Simulation summary

We ran DFT-HSE06 on W on Hf's site next to Zr on Hf's site in monoclinic HfO2 in P21/c (charge +1, spin 1/2, about C1 symmetry, nucleus: Hf with 7 O at 2.04 to 2.23 Å, 3.42 Å from the atom with the most spin) and found that its net spin on the atom (in its Voronoi cell) is 0.006 electrons, its net s spin on the atom (in its PAW sphere) is 0.001 electrons, its net p spin on the atom (in its PAW sphere) is 0.001 electrons and its net d spin on the atom (in its PAW sphere) is 0.004 electrons.

We ran PBEsol on rescaled r2SCAN geometries on decohesion at a (111) layer of silver atoms substituting for rhodium in Rh (rhodium) in Fm-3m (Ag areal density 4.0 nm⁻², i.e. 1 per 4 in-plane primitive cells, uncharged cell, interlayer spacing 2.19 Å at the cut) (remark: the same calculation in r2SCAN missed its lab check; may be of another magnetic state) and found that its change in the relaxed work of separation per Ag atom (its segregation energy from the crystal to the new surface, negative if it embrittles) is -1.03 eV and its relative change in the relaxed work of separation (from the pure crystal's) is -13.5 %.

We ran DFT-r2SCAN on a Zn atom (bonded to 4 O; to 5 O without the defect; 3.98 Å from the defect) at interstitial H (charge -1; as a hydroxyl; nearest metals In at 2.4 Å, In at 2.7 Å, In at 2.7 Å, In at 3.3 Å and In at 3.4 Å) in indium zinc oxide (amorphous, 2 In per 1 Zn) (remark: not checked against measurements; a learned potential made the glass; it may ionize in a larger cell; metals trap two of the electrons, and in HSE06 such forms are almost never as stable as charge +1; without the cell's charged background, about 0.2 eV higher per unit of positive charge; with the core hole its sign may differ) and found that its initial-state Zn 1s binding-energy shift (relative to its element's mean in the defect-free film) is 0.69 eV and its initial-state Zn 1s binding-energy shift (relative to the same atom without the defect) is 0.53 eV.

We ran PBEsol on r2SCAN geometries on Mg in solid solution in TaN (tantalum nitride) in P-62m (rich limits from the elemental reference phases or the onset of spontaneous vacancy formation, neglecting secondary compound phases) (remark: not checked against measurements; may not be converged with the cell's size; this route is in doubt) and found that its equilibrium activation energy of diffusion as an interstitial, from its most stable site (Ta-rich) is 9.65 eV and its equilibrium activation energy of diffusion as an interstitial, from its most stable site (N-rich) is 12.34 eV.

We ran r2SCAN+rVV10//rev-vdW-DF2 on the reaction Si2H6* → 2 SiH3* on Mo(321) precovered with 3.6 N(CH3)2 per nm² (1.11 nm² cell) (remark: the same calculation in rev-vdW-DF2 missed its lab check on clean surfaces' barriers; an adsorbed state may be short-lived; only a state on top of the layer, and a chemisorbed one may have been missed; it may split as it lands; the layer rearranges into a higher form than its reference, and a lower one may exist; getting through the layer probably has a higher barrier; only an estimate, as no saddle converged; the top lies below the separated reactants or products) and found that its activation barrier from the adsorbed reactant is -0.30 eV.

We ran harmonic transition-state theory on rev-vdW-DF2 on the surface reaction SiClCH3* → CH3* + SiCl* on the Si termination of HfSi(210) indexed with b < c < a (remark: this method missed its lab check on barriers) and found that its log10 of the forward rate constant in s⁻¹ (200 °C) is 1.1, its log10 of the forward rate constant in s⁻¹ (300 °C) is 3.2, its log10 of the forward rate constant in s⁻¹ (400 °C) is 4.8 and its log10 of the backward rate constant in s⁻¹ (300 °C, per site at unit coverages) is 10.2.

When a Ga atom (neighbours O at 1.95, 1.96, 1.99 and 2.02 Å; nearest metal Ga at 2.99 Å; 1.83 Å from the defect) with the most spin in its sphere at an O vacancy holding one H (charge 0; as H on metal; the missing O was bonded to 3 Ga; nearest metals Ga at 1.8 Å, Ga at 2.1 Å, Ga at 2.1 Å, In at 3.2 Å and Ga at 3.4 Å) in amorphous In-Ga oxide (In:Ga = 1:5) is calculated with DFT-r2SCAN (remark: a learned potential made the glass; it may ionize in a larger cell; this form is never the stable one in HSE06), the net s spin on the atom (in its PAW sphere) is 0.096 electrons, the net p spin on the atom (in its PAW sphere) is 0.067 electrons and the net d spin on the atom (in its PAW sphere) is 0.013 electrons.

When CH4 adsorbed on Al/Cu-terminated θ-CuAl2(101) is calculated with detailed balance with unit sticking on r2SCAN+rVV10//rev-vdW-DF2 (remark: the same calculation in rev-vdW-DF2 missed its lab check on binding energies), the log10 of the desorption rate constant in s⁻¹ (200 °C) is 11.3, the log10 of the desorption rate constant in s⁻¹ (300 °C) is 11.3 and the log10 of the desorption rate constant in s⁻¹ (400 °C) is 11.3.

When the reaction ZrCp(NMe2)3 → Zr(C5H5)(NMe2)2* + NMe2* (dissociative adsorption) on bare α-quartz SiO2(0001), closed by siloxane bridges (1.44 nm² cell) is calculated with rev-vdW-DF2//r2SCAN+rVV10 (remark: not checked against measurements; another bond may react more easily; may be largely strain), the reaction energy (from the separated reactants to the product) is 2.16 eV.

We ran LAK on r2SCAN geometries on 3C-SiC (F-43m) with Pb on 6.25% of the Si sites (3.0×10²¹ cm⁻³) (periodic array of neutral dopants, at the undoped r2SCAN lattice, no spin-orbit coupling) (remark: not checked against measurements) and found that its band velocity relative to the undoped band's (corrected for the array's band folding, conduction band, at the level that one electron per dopant would reach) is 0.97, its spectral weight kept by the unfolded band (conduction band, at the level that one electron per dopant would reach) is 94 %, its share of the band on Pb (conduction band, at the level that one electron per dopant would reach) is 6.2 % and its share of the band on the replaced atom before doping (conduction band, at the level that one electron per dopant would reach) is 4.8 %.

When interstitial O near the SiO2/Si(001) interface under 1.5% biaxial tensile strain (5.1 Å into the amorphous SiO2 from interface 2, bonded to 1 O + 1 Si at charge 0, bonded to 2 Si at charge -2, Fermi level at the VBM of Si, against O2 molecules) is calculated with HISS (remark: one site in one model; not checked against measurements), the formation energy (charge 0) is 1.38 eV.

We ran DFT-r2SCAN on a Si dangling bond (backed by two Si and one O) with Al in place of the Si near the interface of HfO2/SiO2 on Si(001) (d = 0.5 Å into Si, interface 4: lower Si(001)/SiO2) (remark: one site in one model; not checked against measurements) and found that its passivation reaction energy (negative if exothermic) exchanging atoms with fcc Al and Si (Fermi level at mid-gap of Si) is -0.65 eV.

We ran PBEsol ΔSCF on r2SCAN+rVV10 geometries on a surface Si atom (bonded to H and 3 Si; 1.2 Å below the adsorbate-free surface's top heavy atom) beside reacted HF (split into F (on Si) and H (on Si)) on bare Si(111), with adatoms and rest atoms (2×2) (coverage 0.65 per nm²) (remark: the real surface's full reconstruction is left out; other products may be lower) and found that its core-level Si 2p3/2 binding energy (from the vacuum level of the adsorbate-free surface, calibrated to one measured line) is 104.24 eV and its core-level Si 2p3/2 binding-energy shift (relative to the substrate's own line) is 0.02 eV.

When the reaction of gaseous HfBr4 with 2 Si2H6(g) to give solid HfSi2, 2 SiBr2(g) and 6 H2(g) is calculated with rev-vdW-DF2 (remark: this method missed its lab check, putting depositions too far uphill), the electronic reaction energy is 2.73 eV, the reaction free energy with each gas at 1 bar (200 °C) is -0.23 eV, the reaction free energy with each gas at 1 bar (300 °C) is -0.78 eV and the reaction free energy with each gas at 1 bar (400 °C) is -1.34 eV.

We ran rev-vdW-DF2 on an ordered monolayer of the alcohol C10H5F17O (R-OH → RO* + H*, R = 1H,1H,2H,2H-perfluorodecyl, H* on a surface anion) on bare α-Al2O3(1-102) (2.74 molecules per nm², 2 per cell) (remark: this kind of calculation missed its lab check; such tilts were far too large) and found that its mean tilt of the tails from the surface normal is 48 degrees.

We ran DFT-r2SCAN on a substrate-free layer, 0.22 nm thick, parallel to the (100) plane of TaC (tantalum carbide) in Fm-3m (number of atomic layers N = 1) (remark: this method missed its lab check on elements' work functions; magnetic here, unlike the bulk, perhaps spuriously) and found that its work function is 4.80 eV.

When Ni(CH2CHCH2)2 (g) + 12 H2O2 (g) = Ni (s) + 6 CO2 (g) + 5 H2 (g) + 12 H2O (g) is calculated with ωB97M(2) with measured sublimation enthalpies (remark: the same calculation in ωB97M-V missed its lab check), the reaction enthalpy at 298 K is -38.64 eV.

When the aqueous oxidation of the Si-Si bond of SiH2F-SiH3 (a silicon cluster model) by H2O2 with F⁻ (multi-step oxidation pathway, 3 extra explicit waters, 1 mol L⁻¹ pre-associated etchant) is calculated with r2SCAN-D4/SMD//B3LYP-D4 (remark: this method missed its lab check), the Gibbs energy barrier at 25 °C (largest rise from the reactants or any minimum reached first, even off the path) is 40.3 kJ/mol and the log10 of the Eyring rate per bond in s⁻¹ (25 °C, 1 mol/L of preassociated etchant) is 5.7.

When the decomposition of chemisorbed or physisorbed SiCl2CH3 to surface-bound SiClCH3 and Cl on Si/Ti-terminated Ti5Si3(0001) is calculated with harmonic transition-state theory on r2SCAN+rVV10//rev-vdW-DF2 (remark: the same calculation in rev-vdW-DF2 missed its lab check on barriers; run without spin, with rev-vdW-DF2's change with spin added; the program warned about an electronic state; no saddle was found on the path), the log10 of the forward rate constant in s⁻¹ (200 °C) is 6.1, the log10 of the forward rate constant in s⁻¹ (300 °C) is 7.6, the log10 of the forward rate constant in s⁻¹ (400 °C) is 8.6 and the log10 of the backward rate constant in s⁻¹ (300 °C, per site at unit coverages) is -2.7.

We ran r2SCAN on HSE06 geometries on Hg on Al's site in wurtzite AlN in P63mc (charge +1, spin 1, about Cs symmetry, nucleus: Hg with 4 N at 2.11 to 2.26 Å, part of the defect, 2.26 Å from the atom with the most spin) (remark: the isotropic part lacks core polarization) and found that its isotropic ¹⁹⁹Hg hyperfine coupling a is -1127 MHz and its axial ¹⁹⁹Hg hyperfine coupling b (A∥ = a + 2b) is -41.0 MHz.

When the reactant complex of the gas-phase abstraction Ni(tmeda)Cl2 + F → Ni(CH3N(CH3)CH2CHN(CH3)CH3)Cl2 + HF (doublet; tmeda: tetramethylethylenediamine) is calculated with PBE0-D3(BJ)//ωB97X-D3(BJ) (remark: not checked against measurements; spin-contaminated), the enthalpy at 298 K relative to the separated reactants is -184.9 kJ/mol.

When aqueous Si-O scission with HF as the etching species (Si(OH)F2-OSiH3 cluster for SiO2) (microsolvated by 6 extra waters, 1 mol/L etchant, associative route) is calculated with PBE0-D3(BJ)/SMD//B3LYP-D4 (remark: this method missed its lab check; in ωB97M-V/SMD it lies below a neighboring minimum, so is no barrier from that side), the Gibbs energy of the second transition state relative to the separated reactants (H transfer, 25 °C) is 30.4 kJ/mol.

When a chlorine–fluorine defect pair (Cl_O–F_i) in monoclinic zirconia (charge -1, spin 1/2, on the O site with 3 Zr at a mean 2.09 Å, about C1 symmetry, nucleus: Zr with 7 O at 2.04 to 2.35 Å and 1 Cl at 3.26 Å, 4.01 Å from the atom with the most spin) is calculated with r2SCAN on HSE06 geometries (remark: not checked against measurements; the sign means little, as η is near 1), the quadrupole coupling eQVzz/h of ⁹¹Zr is 28.1 MHz.

When a fluorine–vacancy defect pair (F_O–Va_La) in hexagonal lanthanum oxide in P-3m1 (charge -3, spin 1/2, on the O site with 4 La at a mean 2.39 Å, about Cs symmetry, nucleus: F with 3 La at 2.48 to 2.49 Å, part of the defect, 2.48 Å from the atom with the most spin) is calculated with DFT-HSE06, the net spin on the atom (in its Voronoi cell) is 0.065 electrons and the net p spin on the atom (in its PAW sphere) is 0.010 electrons.

When GaAs (F-43m) with a substitutional calcium concentration of 1.4×10²¹ cm⁻³ (6.25% of the gallium sublattice) (periodically repeated neutral dopants, lattice constants fixed at the undoped r2SCAN values, no SOC) is calculated with TASK on r2SCAN geometries (remark: not checked against measurements), the shift on doping of the lowest level into which the conduction band edge splits is -3.067 eV, the spectral weight of the lowest level into which the conduction band edge splits is 7 %, the shift on doping of the second-lowest level into which the conduction band edge splits is 0.143 eV and the spectral weight of the second-lowest level into which the conduction band edge splits is 83 %.

We ran LAK on r2SCAN geometries on Cu-doped CdTe (F-43m, 4.5×10²⁰ cm⁻³, 3.12% of Cd sites substituted) (periodic dopant array, charge state q = 0, cell fixed to the undoped r2SCAN+rVV10 lattice, no SOC) (remark: not checked against measurements) and found that its Fermi level below the valence band edge (undoped host with as many holes in rigid bands) is 0.126 eV and its density of states at the Fermi level (undoped host with as many holes in rigid bands) is 5.5e+21 per eV per cm³.

We ran LAK on r2SCAN geometries on Sc-doped GaP (F-43m, 7.7×10²⁰ cm⁻³, 3.12% of Ga sites substituted) (periodically repeated neutral dopants, lattice constants fixed at the undoped r2SCAN values, no SOC) (remark: not checked against measurements) and found that its number of free carriers per dopant in the host's bands is 0.00.

When neutral Hf–O bond hydrolysis in HfF3–OHf(OH)3 (HfO2 cluster model) in water (model with 3 extra explicit waters, bond hydrolysis in pure water) is calculated with ωB97M-V/SMD//B3LYP-D4 (remark: this method missed its lab check; includes the metal's uptake of water; the metal may hold too few waters; forms with a further bridge, which can be much lower, were left out), the electronic energy of the reactant complex relative to the separated reactants is -202.6 kJ/mol, the electronic energy of the transition state relative to the separated reactants (Hf-O breaks) is -136.8 kJ/mol and the electronic energy of the product complex relative to the separated reactants is -155.6 kJ/mol.

We ran DFT-HSE06 on niobium replacing aluminum (Nb_Al) in CuAu-ordered GaAlAs2 in P-4m2 (ordered phase of the alloy) and found that its distance from the Nb atom to its nearest neighbour, As (charge +2) is 2.46 Å, its displacement of the Nb atom from the lattice site (charge +2) is 0.03 Å, its distance from the Nb atom to its nearest neighbour, As (charge +1) is 2.50 Å, its displacement of the Nb atom from the lattice site (charge +1) is 0.03 Å, its distance from the Nb atom to its nearest neighbour, As (charge 0) is 2.53 Å and its displacement of the Nb atom from the lattice site (charge 0) is 0.02 Å.

We ran DFT-HSE06 on near-interface oxygen vacancy in a-La2O3/a-SiO2 (at a depth of 3.1 Å in amorphous La2O3 from interface 1, 4-fold coordinated by La) (remark: one site in one model; a charge may be bound only by the small cell; this method missed its lab check) and found that its isotropic La-139 hyperfine coupling of the atom with the most spin (charge state -1) is 449.8 MHz.

When V_N near the Si3N4/GaN(1-100) interface (at a depth of 0.5 Å in the GaN from interface 2, with 3 Ga + 1 Si as nearest neighbors) is calculated with DFT-HSE06 (remark: one site in one model; a metastable level; includes a wider rearrangement of the stack; involves a charge at which the stack's own anions bond to each other; not converged with the cell's size; this method missed its lab check), the transition level above valence band of GaN (+3/+2) is 1.75 eV, the transition level below conduction band of GaN (+3/+2) is 1.46 eV, the transition level above valence band of amorphous Si3N4 (+3/+2) is 0.74 eV and the transition level below conduction band of amorphous Si3N4 (+3/+2) is 3.71 eV.

We ran DD-PBE0 on HSE06 geometries on a boron–scandium defect pair (B_Mg–Sc_Mg) in rock-salt magnesium oxide (charge -1, spin 1/2, about Cs symmetry, nucleus: O with 1 B at 1.37 Å and 5 Mg at 2.05 to 2.41 Å, 1.37 Å from the atom with the most spin) and found that its isotropic ¹⁷O hyperfine coupling a is -9.78 MHz, its axial ¹⁷O hyperfine coupling b (A∥ = a + 2b) is -13.5 MHz, its quadrupole coupling eQVzz/h of ¹⁷O is 2.96 MHz and its net spin on the atom (in its Voronoi cell) is 0.069 electrons.